Simulation summary

When V_O in low-density a-InGaZnO₄ (5.24 g/cm³) (168-atom supercell, sample 3) is calculated with DD-PBE0 (remark: a learned potential made the glass; not checked against measurements; corrected for the glass's own relaxation), the CTL (+2/0) depth from the CBM, most stable site at each charge is 0.42 eV.

When randomly placed interstitial N atoms in IrAl (Pm-3m) (6.1 per 100 lattice sites, begun on the site that a DFT search chose) is calculated with DFT (PBEsol) (remark: the interstitials may not be on their most stable site; many interstitials left their starting site; a cell changed shape, which a film might not allow; not fully relaxed), the energy shift per interstitial if initialised instead on the learned-potential site is 0.08 eV.

We ran r2SCAN ΔSCF on r2SCAN+rVV10 geometries on a surface Zr atom (bonded to 6 O, and to Cl of the adsorbate; 1.7 Å below the adsorbate-free surface's top heavy atom) beside reacted HfCp2Cl2 (split into C10H10ClHf (on O) and Cl (on Zr)) on OH-terminated m-ZrO₂(1̄11) (4.5 bridging OH nm⁻²) (areal coverage of 0.75 per square nanometer) (remark: its lab check passed, but had no case like this; other products may be lower; less sure for a transition metal in a compound) and found that its Zr 3d5/2 BE shift from the substrate signal is 0.10 eV, its initial-state component of the Zr 3d5/2 binding energy shift with respect to the substrate line is 0.11 eV and its final-state term of ΔE_B(Zr 3d5/2) relative to the substrate peak is -0.01 eV.

When CH3CH(CH3)OH adsorbed on Ir(111) precovered with 1.9 (MeCp) per nm² (1.61 nm² cell) is calculated with rev-vdW-DF2 (remark: this method missed its lab check on clean surfaces), the adsorption energy E_ads (negative = bound) is -0.64 eV.

We ran hybrid DFT (HSE06) on a substitutional Rh impurity at the Hf site in m-hafnium oxide (charge 0, spin 1/2, about C1 symmetry, nucleus: Hf with 7 O at 2.04 to 2.22 Å, 3.17 Å from the atom with the most spin) and found that its net spin within the atom's Voronoi cell is 0.001 electrons.

We ran PBEsol on r2SCAN+rVV10 geometries on a vacuum-separated Hf₀.₅Zr₀.₅O₂ (001) slab containing 2 cation layers and constructed from the monoclinic structure (space group P21/c) (cations ordered in alternating Hf and Zr planes, 2 H₂O per surface, in-plane cell area 27 Å²) (remark: the same calculation in r2SCAN+rVV10 missed its lab check) and found that its surface formation energy (mean of both faces, relative to the crystal and free H2O at 0 K) is -0.14 J/m^2.

When the complex of an interstitial O atom and a substitutional P_Ru defect in Ru (ruthenium) (P6₃/mmc, hexagonal) (96-atom host supercell, defects separated by 1.67 Å, no host atom adjacent to both, 3 ruthenium atoms next to the oxygen) is calculated with DFT (r2SCAN), the relaxation volume difference ΔΩ_rel (pair minus sum of isolated defects) is -2.2 Å³, the maximum host-atom displacement is 0.15 Å, the q_Bader(O) is -1.25 e, the shortest oxygen-ruthenium distance is 1.99 Å, the q_Bader(P) is 0.55 e and the shortest phosphorus-ruthenium distance is 2.25 Å.

We ran ωB97M-V/SMD//B3LYP-D4 on the intermediate in the aqueous oxidation of the Si-H bond of Si(OH)-H on an edge of a ten-atom cage cut from silicon and capped with H, as on a (100) face (a cluster model of silicon) by H2O2 with NH3 (3 further explicit waters, etchant at 1 mol/L, its parts already together, multistep oxidation; at this point: adduct) and found that its Wiberg bond index of the Si–H bond to the leaving group is 0.89, its net atomic charge of the silicon centre from intrinsic atomic orbitals is 0.78 e and its IAO charge on the leaving H is -0.17 e.

When the elementary step (CH₃)₂NNH₂* → CH₃N(CH₂)NH₂* + H* on CO-covered Rh(111) with 9.9 preadsorbed CO per nm² (surface cell area 1.01 nm²) is calculated with harmonic transition-state theory on RPBE//rev-vdW-DF2 (remark: the layer rearranges into a higher form than its reference, and a lower one may exist; may be too fast, as any rise to the separated fragments isn't counted; the reactant is unbound in this method, so this means little), the log10 of the rate constant of the forward reaction in s⁻¹ at 200 °C is 8.0, the log10 of the rate constant of the forward reaction in s⁻¹ at 300 °C is 9.1 and the log10 of the rate constant of the forward reaction in s⁻¹ at 400 °C is 9.9.

When an O atom (neighbours In at 2.12 Å (which has 5 O), Ga at 2.12 Å (5 O), In at 2.24 Å (5 O), In at 2.29 Å (6 O); 2.77 Å from the defect) at interstitial H (charge -1; as H on metal; nearest metals In at 1.8 Å, In at 2.6 Å, In at 2.9 Å, In at 3.0 Å and In at 3.1 Å) in amorphous In-Ga-Zn oxide (In:Ga:Zn = 10:1:1) is calculated with LAK ΔSCF on r2SCAN geometries (remark: not checked against measurements; a learned potential made the glass; the structure isn't a minimum in HSE06; usually not the lowest form at this charge; without the cell's charged background, about 0.2 eV higher per unit of positive charge), the E_B(O 1s) − ⟨E_B(O 1s, defect-free film)⟩ is 0.24 eV.

We ran harmonic transition-state theory on RPBE//rev-vdW-DF2 on the reaction AlI3* → AlI2* + I* on Al-terminated γ-TiAl(110) precovered with 4.4 N(CH3)2 per nm² (surface cell area 1.37 nm²) (remark: the surface itself rearranges; the layer rearranges into a higher form than its reference, and a lower one may exist; the saddle has no imaginary mode on a rigid slab; may be too fast, as any rise to the separated fragments isn't counted; the reactant is unbound in this method, so this means little) and found that its log10 of the rate constant of the forward reaction in s⁻¹ at 200 °C is -6.2, its log10 of the rate constant of the forward reaction in s⁻¹ at 300 °C is -3.0 and its log10 of the rate constant of the forward reaction in s⁻¹ at 400 °C is -0.8.

When P at an interstitial site in Si₂CN₄ (silicon carbodiimide nitride) (Aea2, orthorhombic) is calculated with hybrid DFT (HSE06) (remark: a lower state may be missing; a further charge may be stable; the carriers may be the host's own; a charge may not be stable; this method missed its lab check), the lowest stable charge state q is -3 e.

We ran HSE06 ΔSCF on r2SCAN geometries on an Al–Zn defect pair (Al_Ga–Zn_Ga) in monoclinic gallium oxide (charge -1, on the Ga site with 6 O at 1.94 to 2.07 Å, atom: O with 1 Ga at 1.81 Å, 1 Al at 1.84 Å and 1 Zn at 2.03 Å, 1.8 Å from the defect) (remark: such values missed their lab check) and found that its oxygen 1s core-electron binding energy minus its value at the same site in the defect-free lattice is -0.90 eV and its ΔE_B(O 1s) relative to the perfect-crystal O site average is -1.13 eV.

We ran HSE06 on r2SCAN geometries on an O atom (bonded to 2 In and 1 Ga; 2.39 Å from the defect) at an O vacancy (charge +2; the missing O was bonded to 2 Ga and 1 Zn; nearest metals Ga at 1.8 Å, Zn at 1.9 Å, Ga at 2.7 Å, Ga at 2.7 Å and Ga at 3.4 Å) in amorphous mixed oxide of indium, gallium and zinc in the atomic proportions 2:1:1 (remark: such values missed their lab check; a learned potential made the glass) and found that its ¹⁷O NMR quadrupolar coupling parameter C_Q is 5.21 MHz.

When Hg on Ti's site in rutile TiO2 (P42/mnm) (net spin 1 μB at charge +1 and 0 μB at charge 0) is calculated with HISS + one-dimensional multiphonon theory with HSE06 coupling (remark: one charge is never the lowest (negative U); depends on the cell's size; other routes probably dominate; such values missed their lab check badly, and real capture can be far faster), the electron capture cross section by direct multiphonon emission at 300 K for the defect in charge state +1 is 4.2e-21 cm².

When a Zn atom (bonded to 4 O; 2.33 Å from the defect) at interstitial H (charge +1; as a hydroxyl; nearest metals Zn at 2.3 Å, Zn at 2.4 Å, Zn at 2.4 Å, Zn at 2.6 Å and Ga at 3.6 Å) in amorphous Ga-Zn mixed oxide with a molar Ga-to-Zn ratio of 1:1 is calculated with DFT (r2SCAN) (remark: not checked against measurements; a learned potential made the glass; without the cell's charged background, about 0.2 eV higher per unit of positive charge; with the core hole its sign may differ), the ΔE_B(Zn 1s, initial state) with respect to the pristine-film Zn average is 0.26 eV and the Zn 1s BE shift (initial state only, same atom, defective minus pristine) is -0.01 eV.